| Compound | Space group | System | Functional | Remark | Result |
|---|---|---|---|---|---|
| 4H-carborundum | - | B–Mg defect pair (B_Si–Mg_Si), charge-state-specific ground-state geometry | HSE06 | the spin is unsure; not checked against measurements | E_f(strained) − E_f(unstrained) for q = -1 at EF = E_VBM, hydrostatic ΔV/V0 = -1.5% 18 meV; E_f(strained) − E_f(unstrained) for q = -1 at EF = E_VBM, hydrostatic ΔV/V0 = +1.5% -23 meV; ΔE_form (-2% biaxial strain, (001) plane, q = -1, EF at VBM) -162 meV; ΔE_form (+2% biaxial strain, (001) plane, q = -1, EF at VBM) -142 meV; formation enthalpy change of the defect in charge state -1 with uniaxial loading along [100] to -1% strain, preferred orientation, Fermi energy at the valence-band edge -102 meV; formation enthalpy change of the defect in charge state -1 with uniaxial loading along [100] to +1% strain, preferred orientation, Fermi energy at the valence-band edge -53 meV |
| o-hafnium(IV) oxide | Pca21, no. 29 | Si–Sr defect pair (Si_Hf–Sr_Hf), charge-state-specific ground-state geometry | HSE06 | not checked against measurements | E_f(strained) − E_f(unstrained) for q = -2 at EF = E_VBM, hydrostatic ΔV/V0 = -1.5% 215 meV; E_f(strained) − E_f(unstrained) for q = -2 at EF = E_VBM, hydrostatic ΔV/V0 = +1.5% -227 meV; ΔE_form (-2% biaxial strain, (001) plane, q = -2, EF at VBM) 226 meV; ΔE_form (+2% biaxial strain, (001) plane, q = -2, EF at VBM) -488 meV; formation energy change ΔE_form at the VBM for defect charge -2 (uniaxial stress ∥ [100], -1% strain) 18 meV; formation energy change ΔE_form at the VBM for defect charge -2 (uniaxial stress ∥ [100], +1% strain) -35 meV |
| magnesium monoxide | - | Na–Ti defect pair (Na_Mg–Ti_Mg), charge-state-specific ground-state geometry | HSE06 | the supercell may bias an open shell's anisotropy; not checked against measurements | E_f(strained) − E_f(unstrained) for q = -1 at EF = E_VBM, hydrostatic ΔV/V0 = -1.5% 143 meV; E_f(strained) − E_f(unstrained) for q = -1 at EF = E_VBM, hydrostatic ΔV/V0 = +1.5% -140 meV; formation energy relative to the unstrained crystal at -2% biaxial strain in the (001) plane, most stable orientation, defect charge -1, Fermi energy at the valence band edge 180 meV; formation energy relative to the unstrained crystal at +2% biaxial strain in the (001) plane, most stable orientation, defect charge -1, Fermi energy at the valence band edge -288 meV; formation enthalpy change of the defect in charge state -1 with uniaxial loading along [110] to -1% strain, preferred orientation, Fermi energy at the valence-band edge 15 meV; formation enthalpy change of the defect in charge state -1 with uniaxial loading along [110] to +1% strain, preferred orientation, Fermi energy at the valence-band edge -113 meV |